Simulation summary

Pt2In (Fd-3m) by PBE => lowest optical phonon frequency at Γ (imaginary shown as negative) -65.44 1/cm
HfZrO4 (P-4m2), +3.6% biaxial strain in the (001) plane, other dimensions held by PBE => lowest optical phonon frequency at Γ (imaginary shown as negative) -83.18 1/cm
Cd2Al (I4/mmm), with the lattice vectors of AlAu2 by PBEsol => lowest optical phonon frequency at Γ (imaginary shown as negative) 140.7 1/cm
ordered Zr0.25Hf0.75O2 (P2/m), with the lattice vectors of ZrTi3O8 by LDA => lowest optical phonon frequency at Γ (imaginary shown as negative) -74.21 1/cm, orientationally averaged electronic relative permittivity εr,∞ 5.030, polarization-averaged long-wavelength refractive index 2.243
ordered ZnS0.5Se0.5 (P-4m2), -1% axial strain in the [100] direction by PBEsol => lowest optical phonon frequency at Γ (imaginary shown as negative) 69.33 1/cm
ordered PdGe0.5Si0.5 (P21/m) by MACE-MPA-0 (machine-learned potential) => lowest optical phonon frequency at Γ (imaginary shown as negative) 81.33 1/cm
Al4PAs2Sb (Amm2) by GFN1-xTB (tight binding) => lowest optical phonon frequency at Γ (imaginary shown as negative) -42.70 1/cm
ordered Hg0.5Mg0.5Se (P3m1), at a pressure of 1 GPa by SevenNet-l3i5 (machine-learned potential) => lowest optical phonon frequency at Γ (imaginary shown as negative) 36.61 1/cm
CuAu-I-type GaSb0.5As0.5, biaxial ε∥ = +0.8%, (110) plane by MACE-MPA-0 (machine-learned potential) => lowest optical phonon frequency at Γ (imaginary shown as negative) 64.50 1/cm
Ag2Mg3S4 (P-43m) by PET-OMat-S (machine-learned potential) => lowest optical phonon frequency at Γ (imaginary shown as negative) 55.75 1/cm
AlGaAsSb (R3m), at a pressure of 2 GPa by PBE => lowest optical phonon frequency at Γ (imaginary shown as negative) 52.79 1/cm
Hf2SrPbO6 (Pmm2) by MACE-MPA-0 (machine-learned potential) => lowest optical phonon frequency at Γ (imaginary shown as negative) 38.17 1/cm